{"formula": "monoclinic PdAgAu", "sg": "C2, #5", "xc": "r²SCAN", "real part of the relative permittivity at 633 nm": -6.9, "imaginary part of the dielectric function at 633 nm": 16}
{"formula": "Eu2Hf2O7 pyrochlore", "xc": "r²SCAN shifted to the HSE06 gap", "optical absorption edge at 10 μm⁻¹ (direct transitions only) [eV]": 3.26, "α_direct at λ = 589 nm [per μm]": 0.00, "photovoltaic efficiency limit of a 0.5 μm film from direct optical transitions [%]": 3.3}
{"formula": "monoclinic C7H5N4Tl", "sg": "C2/c, #15", "xc": "HSE", "theoretical lowest direct bandgap [eV]": 4.30, "theoretical Eg (with SOC) [eV]": 4.08, "theoretical minimum direct band gap with spin-orbit coupling [eV]": 4.08}
{"formula": "Sr2CdTcO6", "sg": "P-1", "xc": "r²SCAN", "DOS(EF) [per eV per atom]": 0.15}
{"formula": "La3U2Tc4", "sg": "C2/m", "xc": "r²SCAN", "lanthanum 5d density of states at the Fermi energy per eV per lanthanum atom": 0.69, "lanthanum 4f density of states at the Fermi energy per eV per lanthanum atom": 0.059, "uranium 6d density of states at the Fermi energy per eV per uranium atom": 0.50, "uranium 5f density of states at the Fermi energy per eV per uranium atom": 1.07, "technetium 4d density of states at the Fermi energy per eV per technetium atom": 0.49}
{"formula": "orthorhombic Ba2Zn2Bi3", "sg": "Cmcm, #63", "xc": "r²SCAN+rVV10", "average imaginary part of the interband relative permittivity (800–2500 nm)": 15}
{"formula": "Ti4C2BiS", "sg": "P-6m2", "xc": "r²SCAN", "R at λ = 450 nm [%]": 41, "R at λ = 550 nm [%]": 52, "R at λ = 633 nm [%]": 53, "R at λ = 650 nm [%]": 54}
{"formula": "monoclinic LiAc2RuO6", "sg": "P2_1/c, #14", "xc": "r²SCAN", "maximum spin moment within an atomic sphere [μB]": 1.55, "stabilization energy of the best altermagnetic state over the best competing magnetic state [meV per magnetic atom]": -2.2}
{"formula": "tetragonal Zr5Ga2Sn", "sg": "I4/mcm, #140", "xc": "r²SCAN", "plasma frequency ωp [eV]": 2.16, "√⟨v_F²⟩ [×10⁵ m/s]": 2.35, "ρ0 × λ [×10⁻¹⁶ Ω m²]": 28.8, "lowest plasma frequency ωp [eV]": 2.12, "largest principal plasma frequency [eV]": 2.22, "figure of merit ρλ along the optimal transport axis [×10⁻¹⁶ Ω m²]": 27.2}
{"formula": "tetragonal BiThTe", "sg": "P4/nmm, #129", "xc": "r²SCAN+rVV10", "real part of the relative permittivity at 633 nm": 9.2, "imaginary part of the dielectric function at 633 nm": 7.5}
{"formula": "tetragonal ScZr2Ge2", "sg": "P4/mbm, #127", "xc": "r²SCAN", "saturation magnetisation μ_0M_s [T]": 0.10, "spin polarization at EF [%]": 24}
{"formula": "hexagonal Ni2Sn3", "sg": "P6_3/mmc, #194", "xc": "r²SCAN", "plasma frequency ωp [eV]": 5.87, "√⟨v_F²⟩ [×10⁵ m/s]": 8.90, "ρ0 × λ [×10⁻¹⁶ Ω m²]": 13.0, "lowest plasma frequency ωp [eV]": 4.37, "largest principal plasma frequency [eV]": 6.49, "figure of merit ρλ along the optimal transport axis [×10⁻¹⁶ Ω m²]": 10.6}